Computed values

Calculations on the (11-20) surface of BaCaAu2As2 in P-3m1 (8.9 Å film) with PBEsol yield a surface formation energy of 0.81 J/m2.
With r2SCAN, we obtain for the point defect N_O (site 4 of 4) in BaRuO₄ in P2₁/c, no. 14 (substituted fraction x = 1/16) a substitutional energy of 2.96 eV.
With r2SCAN+rVV10, we obtain for the point defect Zn_Ni in Mg₂Ni₃As in R3̄m, no. 166 (substituted fraction x = 1/12) a DOS near E_F (about ±0.4 eV) of 0.467 states/eV per atom.
Calculations on the point defect Tl_Sn (site 1 of 2) in CdSnO₂ in P2₁/m, no. 11 (substituted fraction x = 1/8) with LDA yield a theoretical largest energy gap near the Fermi level of 0.706 eV and a theoretical energy gap between occupied and unoccupied states of 0.000 eV.
Calculations on the point defect Cu_Zn (site 5 of 6) in ordered ZnSe₀.₁₂₅Te₀.₈₇₅ in Pmm2, no. 25 (substituted fraction x = 1/16) with HSE06 (remark: doubtful: it includes the strain energy of another functional's geometry) yield a substitutional energy of 1.52 eV.
Calculations on the point defect Br_S (site 3 of 3) in a sheet of In₂S₃ (substituted fraction x = 1/12) with HSE06 yield a theoretical largest energy gap near the Fermi level of 2.442 eV and a theoretical energy gap between occupied and unoccupied states of 0.000 eV.
With PBEsol, we obtain for the point defect Pt_Ge (site 2 of 3) in IrGe₄ in P3₁21, no. 152 (substituted fraction x = 1/24) a substitutional energy of 0.27 eV.
Calculations on Hf₃Co₂Cu in P4/mmm, no. 123 with PBEsol yield a ΔE_f of -0.30 eV per atom.
Calculations on Si substituting for Se in rock-salt SnSe in Fm-3m (1 in 16) with SOGGA (remark: doubtful) yield a substitutional energy of 1.74 eV.
Calculations on hexagonal CsVCl₃ with r2SCAN (remark: not the ground state) yield a maximum local spin moment of 2.617 μB. In the lab, it shows an ordered moment of 1.9 μB (CsNiCl3 type, single crystal, for V, extrapolated to 0 K).
With r2SCAN, we obtain for the neutral point defect Ti_Mo in Ti₅MoC₄Si₂ in P3m1, no. 156 (48-atom supercell) a DOS near E_F (about ±0.4 eV) of 0.313 states/eV per atom.
With N12, we obtain for Mg₂HfIn in P4/mmm, no. 123 a DOS near E_F (about ±0.4 eV) of 0.438 states/eV per atom.
Calculations on ordered Cd₀.₂₅Hg₀.₇₅S₀.₅Te₀.₅ in Amm2, no. 38 with r2SCANh yield a cell volume per atom of 30.2 A^3/atom.
With HSE06, we obtain for the neutral point defect Va_V (5-fold site) in V₄C₃ in Cmmm, no. 65 (28-atom host supercell, V-rich regime) (remark: doubtful: it includes the strain energy of another functional's geometry) a formation energy E_f of 5.22 eV.
With r2SCAN, we obtain for WMoCrC₃ in P3m1, no. 156 a unit cell dimension a of 2.860 Å, a c of 8.231 Å, a density ρ of 10.47 g/cm^3, a nearest-neighbor distance averaged over all atoms of 2.129 Å and a shortest interatomic distance of 2.075 Å.
With BEEF-vdW, we obtain for CsAgBr₃ in I4/mmm, no. 139 a cell volume per atom of 36.5 A^3/atom.
Calculations on D022 VAl₃(100) (5.6 Å thick) with LDA (remark: doubtful: it includes the strain energy of another functional's geometry) yield a surface formation energy of 2.26 J/m2.
With SevenNet-l3i5 (machine-learned potential), we obtain for the (001) surface of Y2Sb in Pnma (14.4 Å film) a surface formation energy of 0.71 J/m2.
Calculations on Nb4W3Mo4 in C2/m with PET-OMAD-S (machine-learned potential) (remark: without LO-TO splitting) yield a highest optical phonon frequency at Γ of 246 cm⁻¹.
With vdW-DF3-opt2, we obtain for a neutral Y-on-In antisite in YScInAl in P4mm (32-atom cell) a DOS near E_F (about ±0.4 eV) of 0.770 states/eV per atom.
With PBEsol, we obtain for the point defect Lu_Sr in orthorhombic SrCuO₂ (substituted fraction x = 1/8) a substitutional energy of -1.24 eV.
With OFR2, we obtain for the point defect Re_Ir in A15 Ti₃Ir in Pm3̄n, no. 223 (substituted fraction x = 1/8) (remark: doubtful: it includes the strain energy of another functional's geometry) a substitutional energy of 1.75 eV.
Calculations on ordered InP₀.₅Sb₀.₅(110) in Amm2, no. 38 (3.6 Å thick) with PBEsol yield a nearest-neighbor distance averaged over all atoms of 2.662 Å, a distance between the top and bottom atomic planes of the slab of 2.780 Å and a shortest interatomic distance of 2.498 Å.
With SCAN, we obtain for Zr4Ag3Pd5Sn4 in P-43m a theoretical bandgap of 0.00 eV.